| Compound | Theory | Remark | Result |
|---|---|---|---|
| Tc3Ir on top of Al2O3 | DFT-r2SCAN | a learned potential made the glass | work function of the parted electrode 4.305 eV; unrelaxed work of separation 2.057 J/m² |
| crystalline Nb3TaN4 on top of Al2O3, with 2 O/nm² at the interface | DFT-r2SCAN | a learned potential made the glass | work function of the parted electrode 4.752 eV; unrelaxed work of separation 2.839 J/m² |
| Co3Ta on top of ZrO2 | DFT-r2SCAN | a learned potential made the glass | work function of the parted electrode 4.274 eV; unrelaxed work of separation 2.753 J/m² |
| crystalline IrNb on top of ZrO2, with 7 O/nm² at the interface | DFT-r2SCAN | a learned potential made the glass | work function of the parted electrode 5.168 eV; unrelaxed work of separation 3.765 J/m² |
| crystalline Ru3Zr on top of HfO2, with 2 O/nm² at the interface | DFT-r2SCAN | a learned potential made the glass | work function of the parted electrode 4.211 eV; unrelaxed work of separation 3.460 J/m² |
| largely disordered Ru3Pb on top of Al2O3, with 4.5 O/nm² at the interface | DFT-r2SCAN | a learned potential made the glass | work function of the parted electrode 4.717 eV |
| largely disordered Sc3Ni on top of HfO2, with 4.5 O/nm² at the interface | DFT-r2SCAN | a learned potential made the glass | work function of the parted electrode 3.314 eV |
| largely disordered MgRe on top of ZrO2, with 2 O/nm² at the interface | DFT-r2SCAN | a learned potential made the glass | work function of the parted electrode 3.924 eV; unrelaxed work of separation 4.449 J/m² |